Calculated properties

* BiSb3Te6 in Pm: PET-OMat-S+D3(BJ) (machine-learned potential) lowest zone-center optical phonon frequency (negative if imaginary) 36.55 1/cm
* (100)-oriented FeSrBa2O6 surface in I4/m, film 5.9 angstroms in thickness: r2SCAN VBM depth below vacuum 4.03 eV
* VBa3O6 in Cmc2_1, substitutional cesium on the barium site (Cs_Ba) (7-fold site), Cs doping level: 16.7%: HSE06 (remark: doubtful: the cells may differ in a second way, such as a distortion that only some of them made, so their differences needn't come from the stated change) net spin magnetization integrated over the cell 1 μ_B
* Hf2ScSi2 in P4/mbm: PBEsol K0 133 GPa